Computed values

The (10-10) surface of Ti3CN2 (space group P-3m1) (5.2 Å film) was studied in DFT-PBEsol, where its work function equals 3.81 eV.
Within DFT (LDA), the (001) surface of Cu2Ti (space group No. 63) (film 4.4 angstroms in thickness) (remark: doubtful: this method may have relaxed the cell to another structure than the given one) is found to have a work function of 4.75 eV.
Within DFT-PBE, the (010) surface of MoWSi4 (space group No. 59) (film 11.8 angstroms in thickness) is found to have a work function of 4.47 eV.
The (010) surface of Al3GaPSb3 (space group No. 8) (film 6.3 angstroms in thickness) was studied in DFT-PBEsol (remark: doubtful), where its work function equals 5.00 eV.
The (10-10) surface of C14 Mg2Sr (film 5.6 angstroms in thickness) was studied in WC, where its work function equals 2.70 eV.
Within DFT-r2SCAN, the (010) surface of NbTiGe4 (space group No. 38) (film 9.3 angstroms in thickness) is found to have a work function of 4.48 eV.
A sheet of C was studied in DFT-r2SCAN (remark: doubtful), where its work function equals 4.28 eV.
Experiment gives VC (Fm-3m) a work function of 3.85 eV (298 K). The (001) surface of rock-salt VC (space group Fm-3m) (18.5 Å film) was studied in DFT-PBEsol, where its work function equals 4.34 eV.